Computed values

transition-state theory on RPBE//r2SCAN+rVV10 run on (2×1) Si(100) with H on every dimer atom, one each, etch step (*Si)2(*SiH)SiH + H2O(g) → (*Si)(*SiH)SiH(OH) + *SiH (H2O breaking the Si-Si back bond), lateral cell area of 1.18 nm² (remark: r2SCAN+rVV10 missed its lab check on barriers) finished: log10 of the gas-surface reaction rate per open site in s⁻¹ at 1 Torr and 25 °C, gas phase as the initial state = -26.0, log10 of the gas-surface reaction rate per open site in s⁻¹ at 1 Torr and 250 °C, gas phase as the initial state = -13.8, log10 of the gas-surface reaction rate per open site in s⁻¹ at 1 Torr and 600 °C, gas phase as the initial state = -7.2
transition-state theory on HSE06-D3(BJ)//r2SCAN+rVV10 with a CCSD(T) cluster correction run on α-cristobalite SiO2(101) surface with a single-silanol density of 4.9 nm⁻², reaction O-Sn(NMe2)3* + H → O-Sn(NMe2)2* + HNMe2 (ligand's removal by a hydrogen atom; following O-H* + Sn(NMe2)4 → O-Sn(NMe2)3* + HNMe2; the grafted Sn is bonded to one O of the surface), 1.63 nm² slab cell (remark: not checked against measurements; a barrierless path may exist; a lower path may exist) finished: common logarithm of the barrier-crossing frequency per free site, in s⁻¹, from the gas at 1 Torr and 100 °C = 2.7, common logarithm of the barrier-crossing frequency per free site, in s⁻¹, from the gas at 1 Torr and 200 °C = 3.1, common logarithm of the barrier-crossing frequency per free site, in s⁻¹, from the gas at 1 Torr and 300 °C = 3.4, common logarithm of the barrier-crossing frequency per free site, in s⁻¹, from the gas at 1 Torr and 400 °C = 3.7
transition-state theory on HSE06-D3(BJ)//r2SCAN+rVV10 run on Si0.5Ge0.5 (001) 2x1, clean, fully strained to Si, in-plane strain −2.0%, reaction Si2H6(g) → Si2H5* + H* (dissociative adsorption) at the two atoms of one dimer (bare Si and bare Si), 2.36 nm² slab cell (remark: r2SCAN+rVV10 missed its lab check on barriers; one random arrangement of the alloy) finished: common logarithm of the barrier-crossing frequency per free site, in s⁻¹, from the gas at 1 Torr and 600 °C = 4.1, common logarithm of the barrier-crossing frequency per free site, in s⁻¹, from the gas at 1 Torr and 800 °C = 3.6, common logarithm of the barrier-crossing frequency per free site, in s⁻¹, from the gas at 1 Torr and 1000 °C = 3.2, log10(k/s⁻¹) from the adsorbed state at 400 °C = 10.4, log10(k/s⁻¹) from the adsorbed state at 600 °C = 10.7, log10(k/s⁻¹) from the adsorbed state at 800 °C = 10.9
transition-state theory on RPBE//r2SCAN+rVV10 run on β-phase Si3N4(0001) with surface group densities of 6.0 nm⁻² (NH2) and 6.0 nm⁻² (NH), reaction N-H* + WF6 → N-WF5* + HF (first ligand exchange), 1.50 nm² slab cell (remark: r2SCAN+rVV10 missed its lab check on barriers; other bonds change too) finished: common logarithm of the barrier-crossing frequency per free site, in s⁻¹, from the gas at 1 Torr and 100 °C = -15.6, common logarithm of the barrier-crossing frequency per free site, in s⁻¹, from the gas at 1 Torr and 200 °C = -12.2, common logarithm of the barrier-crossing frequency per free site, in s⁻¹, from the gas at 1 Torr and 300 °C = -10.0, common logarithm of the barrier-crossing frequency per free site, in s⁻¹, from the gas at 1 Torr and 400 °C = -8.4
transition-state theory on r2SCAN+rVV10 run on pristine α-Al2O3(0001), etch step CH2F2(g) → CH2F (on 1 O) + F (on 1 Al) (CH2F2 breaking its C-F bond), periodic slab with a lateral area of 1.37 nm² (remark: not checked against measurements) finished: log10 of the elementary-step rate per free surface site in s⁻¹ from the gas at p = 1 Torr and T = 250 °C = 2.5, log10 of the elementary-step rate per free surface site in s⁻¹ from the gas at p = 1 Torr and T = 600 °C = 2.1, log10(k/s⁻¹) for barrier crossing from the adsorbed state at 25 °C = -0.4, log10(k/s⁻¹) for barrier crossing from the adsorbed state at 250 °C = 4.9, log10(k/s⁻¹) for barrier crossing from the adsorbed state at 600 °C = 7.8
transition-state theory on RPBE//r2SCAN+rVV10 run on Ge(100) (2×1) dimer surface, one OH and one H per dimer, OH on the same-side atom of successive dimers, reaction O-H* + GaMe3 → O-GaMe2* + CH4 (first ligand exchange), 1.28 nm² slab cell (remark: r2SCAN+rVV10 missed its lab check on barriers) finished: common logarithm of the barrier-crossing frequency per free site, in s⁻¹, from the gas at 1 Torr and 100 °C = -12.8, common logarithm of the barrier-crossing frequency per free site, in s⁻¹, from the gas at 1 Torr and 200 °C = -10.2, common logarithm of the barrier-crossing frequency per free site, in s⁻¹, from the gas at 1 Torr and 300 °C = -8.4, common logarithm of the barrier-crossing frequency per free site, in s⁻¹, from the gas at 1 Torr and 400 °C = -7.2
transition-state theory on ωB97M-V//r2SCAN+rVV10 run on otherwise H-covered 4H-SiC(000-1), reaction C2H4(g) → C2H4* (addition to dangling bonds; one C atom bonds to the bare site) at a bare C atom, H on an adjacent C, 0.98 nm² surface cell (remark: r2SCAN+rVV10 missed its lab check on barriers) finished: common logarithm of the barrier-crossing frequency per free site, in s⁻¹, from the gas at 1 Torr and 1100 °C = 2.7, common logarithm of the barrier-crossing frequency per free site, in s⁻¹, from the gas at 1 Torr and 1350 °C = 2.8, common logarithm of the barrier-crossing frequency per free site, in s⁻¹, from the gas at 1 Torr and 1600 °C = 2.9
transition-state theory on HSE06-D3(BJ)//r2SCAN+rVV10 run on GaN(10-10), with one NH2 on each top Ga and one H on each top N, reaction N-GaMe2* + H → N-GaMe(CH2)* + H2 (hydrogen abstraction by a radical; following N-H* + GaMe3 → N-GaMe2* + CH4; the grafted Ga is bonded to one N and one NH2 of the surface), 0.99 nm² cell (remark: not checked against measurements) finished: common logarithm of the barrier-crossing frequency per free site, in s⁻¹, from the gas at 1 Torr and 100 °C = 2.7, common logarithm of the barrier-crossing frequency per free site, in s⁻¹, from the gas at 1 Torr and 200 °C = 3.1, common logarithm of the barrier-crossing frequency per free site, in s⁻¹, from the gas at 1 Torr and 300 °C = 3.5, common logarithm of the barrier-crossing frequency per free site, in s⁻¹, from the gas at 1 Torr and 400 °C = 3.7